DFT results

formula & case & method & remark & result \\
\hline
aqueous Ge(OH)-OGeOH + H$_{2}$O$_{2}$ reaction (Ge–O cleaved, etchant O–O bond preserved, GeO cluster model) & with 3 extra explicit water molecules and 1 M etchant, via an associative route & PBE0-D3(BJ)/SMD//B3LYP-D4 & this method missed its lab check; no saddle was found, so a constrained structure stands in for it & ΔG of TS1 for Ge-O bond formation at 25 °C with respect to the separate reactants 28.4 kJ mol⁻¹; Gibbs energy of the third transition state relative to the separated reactants (Ge-O forms and Ge-O breaks, 25 °C) 29.4 kJ/mol \\
splitting of the silicon model compound SiF$_{3}$-Si(OH)$_{3}$ at the Si-Si bond by the HF$_{2}$⁻ anion in water & with 3 extra explicit water molecules and 1 M etchant, via an associative route & r²SCAN-D4/SMD//B3LYP-D4 & this method missed its lab check; in ωB97M-V/SMD it lies below a neighboring minimum, so is no barrier from that side & ΔG of TS1 for Si-F bond formation at 25 °C with respect to the separate reactants -4.3 kJ mol⁻¹ \\
the aqueous cleavage of the Si-N bond of SiF3-NHBH2 (a cluster model of SiBN) by water & 3 further explicit waters, in pure water, associative path & r²SCAN-D4/SMD//B3LYP-D4 & this method missed its lab check; no saddle was found, so a constrained structure stands in for it; in ωB97M-V/SMD it lies below a neighboring minimum, so is no barrier from that side & ΔG of TS1 for Si-O bond formation at 25 °C with respect to the separate reactants 19.2 kJ mol⁻¹ \\
Si–O bond scission by water in the low-k SiOCH cluster model Si(CH$_{3}$)(OH)$_{2}$–OSiH$_{3}$ under aqueous conditions & in neat water with 6 additional explicit waters, associative route & PBE0-D3(BJ)/SMD//B3LYP-D4 & this method missed its lab check; in ωB97M-V/SMD it lies below a neighboring minimum, so is no barrier from that side & free energy of TS1 with respect to the isolated reactants at 25 °C (Si–O formation with 2 H transfers) 84.0 kJ mol⁻¹ \\
oxidation of the Ge–Sn bond in the GeSn cluster model GeF$_{3}$-SnH$_{3}$ by HO$_{2}$⁻ in water & extra explicit H2O: 3, etchant: 1 mol/L, reaction type: multistep oxidation & PBE0-D3(BJ)/SMD//B3LYP-D4 & this method missed its lab check; no saddle was found, so a constrained structure stands in for it; in ωB97M-V/SMD it lies below a neighboring minimum, so is no barrier from that side & ΔG of TS1 for Ge-O bond formation at 25 °C with respect to the separate reactants 57.5 kJ mol⁻¹ \\
Si-Si bond oxidation of SiH$_{3}$-SiH$_{3}$ (silicon cluster model) by HO$_{2}$⁻ in aqueous solution & with 1 more explicit water and 1 M etchant, oxidation over multiple steps & PBE0-D3(BJ)/SMD//B3LYP-D4 & this method missed its lab check; in ωB97M-V/SMD it lies below a neighboring minimum, so is no barrier from that side; with so few waters the separated reactants lie too high, so the etchant seems too reactive & ΔG of TS1 for Si-O bond formation at 25 °C with respect to the separate reactants 28.3 kJ mol⁻¹ \\
the aqueous cleavage of the Si-N bond of SiF3-NHSiH3 (a cluster model of silicon nitride) by water & 4 further explicit waters, in pure water, associative path & ωB97M-V/SMD//B3LYP-D4 & this method missed its lab check; no saddle was found, so a constrained structure stands in for it & ΔG of TS1 for Si-O bond formation at 25 °C with respect to the separate reactants 23.1 kJ mol⁻¹; free energy of the Si–N bond-breaking transition state TS4 relative to the isolated reactants at 25 °C -1.3 kJ mol⁻¹ \\
oxidation of the Si-Si bond in the SiF$_{3}$-Si(SiH$_{3}$)$_{2}$GeH$_{3}$ cluster (a model for SiGe) by the HO$_{2}$⁻ anion in aqueous medium & extra explicit H2O: 3, etchant: 1 mol/L, reaction type: multistep oxidation & ωB97M-V/SMD//B3LYP-D4 & this method missed its lab check; no saddle was found, so a constrained structure stands in for it & ΔG of TS1 for Si-O bond formation at 25 °C with respect to the separate reactants 23.8 kJ mol⁻¹ \\
aqueous oxidation of the Si-Ge bond of SiH2-Ge on an edge of a ten-atom cage cut from silicon and capped with H, as on a (100) face, with Si elsewhere (a cluster model of SiGe) by H2O2 & extra explicit H2O: 3, etchant: 1 mol/L, reaction type: multistep oxidation & r²SCAN-D4/SMD//B3LYP-D4 & this method missed its lab check; in ωB97M-V/SMD it lies below a neighboring minimum, so is no barrier from that side & free energy of TS1 with respect to the isolated reactants at 25 °C (Si–O formation with 2 H transfers) 77.7 kJ mol⁻¹ \\
Al-N bond breaking by H$_{2}$PO$_{4}$⁻(aq) in AlN modeled as an Al(OH)$_{2}$(H$_{2}$O)-NHAl(OH)$_{2}$(H$_{2}$O) cluster & 3 additional explicit waters, etchant concentration 1 mol/L, via initial coordination of the entering group to the metal & LC-ωPBE-D3(BJ)/SMD//B3LYP-D4 & this method missed its lab check; includes the metal's uptake of water; the metal may hold too few waters; forms with a further bridge, which can be much lower, were left out & ΔG of TS1 for Al-O bond formation at 25 °C with respect to the separate reactants -2.4 kJ mol⁻¹; Gibbs free energy change from the separated reactants to the product complex at 25 °C -86.5 kJ mol⁻¹ \\
HF-mediated splitting of the Y–O bond in the Y(OH)$_{2}$(H$_{2}$O)-OSi(OH)$_{3}$ cluster model of yttrium silicate in aqueous media & 3 additional explicit waters, etchant concentration 1 mol/L, via initial coordination of the entering group to the metal & PBE0-D3(BJ)/SMD//B3LYP-D4 & this method missed its lab check; includes the metal's uptake of water; the metal may hold too few waters; forms with a further bridge, which can be much lower, were left out & ΔG of TS1 for Y-F bond formation at 25 °C with respect to the separate reactants -49.0 kJ mol⁻¹; G(intermediate) − G(separated reactants) at 25 °C (bond intact, new non-aqua ligand on the metal) -86.0 kJ mol⁻¹; ΔG(isolated reactants → transition state 2) for cleavage of the Y–O bond at 25 °C -53.0 kJ mol⁻¹ \\
Ge-H cleavage, GeH$_{2}$(GeH$_{3}$)-H cluster for Ge, OH⁻ with N(CH$_{3}$)$_{4}$⁺, aqueous & 3 extra explicit H2O, [preassociated etchant] = 1 M, direct route, no adduct & ωB97M-V/C-PCM//B3LYP-D4 & this method missed its lab check; no saddle was found, so a constrained structure stands in for it & Gibbs free energy of the first transition state (Ge-O bond formation and Ge-H bond cleavage) relative to the separated reactants at 25 °C 118.4 kJ mol⁻¹ \\
the aqueous cleavage of the Ge-Si bond of Ge(OH)2-Si on an edge of a ten-atom cage cut from silicon and capped with H, as on a (100) face, with Si elsewhere (a cluster model of SiGe) by water & 3 further explicit waters, in pure water, direct path with no adduct & ωB97M-V/SMD//B3LYP-D4 & this method missed its lab check; no saddle was found, so a constrained structure stands in for it & relative free energy of the first TS at 25 °C (Ge–O formation, Ge–Si rupture and H transfer, separated reactants taken as zero) 130.7 kJ mol⁻¹ \\
Si-N cleavage reaction in the SiN_x wet etch by aqueous H$_{3}$PO$_{4}$ (model cluster Si(OH)$_{3}$-NH$_{2}$) & with 6 extra explicit water molecules and 1 M etchant, via an associative route & PBE0-D3(BJ)/SMD//B3LYP-D4 & this method missed its lab check; the vibrations don't confirm a saddle & ΔG of TS1 for Si-O bond formation at 25 °C with respect to the separate reactants -1.2 kJ mol⁻¹ \\
aqueous Ge(OGeH$_{3}$)$_{2}$(OH)-OGeH$_{3}$ + H$_{2}$O$_{2}$ reaction (Ge–O cleaved, etchant O–O bond preserved, GeO$_{2}$ cluster model) & with 3 extra explicit water molecules and 1 M etchant, via an associative route & PBE0-D3(BJ)/SMD//B3LYP-D4 & this method missed its lab check; in ωB97M-V/SMD it lies below a neighboring minimum, so is no barrier from that side & free energy of TS1 with respect to the isolated reactants at 25 °C (Ge–O formation with 2 H transfers) 61.6 kJ mol⁻¹; free energy of the hydrogen-transfer transition state TS2 with respect to the isolated reactants at 25 °C 60.2 kJ mol⁻¹ \\
H$_{3}$O⁺-promoted hydrolysis of the Si–N bond of the Si3N4 model cluster Si(NHSiH$_{3}$)(NH$_{2}$)$_{2}$-NH$_{2}$ in water & with 3 extra explicit water molecules and 1 M etchant, via an associative route & ωB97M-V/C-PCM//B3LYP-D4 & this method missed its lab check & ΔG of TS1 for Si-O bond formation at 25 °C with respect to the separate reactants -11.0 kJ mol⁻¹; free energy of intermediate 1 (adduct) at 25 °C with respect to the separated reactants -21.8 kJ mol⁻¹; Gibbs energy ΔG of the 2nd intermediate (addition complex) relative to the infinitely separated reactants at 25 °C -8.3 kJ mol⁻¹; relative Gibbs energy of intermediate 3 (adduct, 25 °C, separated reactants = 0) 2.8 kJ mol⁻¹; ΔG(separated reactants → adduct Int4) at 25 °C -76.0 kJ mol⁻¹ \\